DFT results

crystal, space group, theory, lattice constant a [Å], lattice constant b [Å], lattice constant c [Å], observed
orthorhombic neodymium gallate, Pnma, vdW-DF2, 5.747, 7.944, 5.569, "a = 3.851 Å (perovskite, pseudocubic one-formula cell, on the paper's own axes)"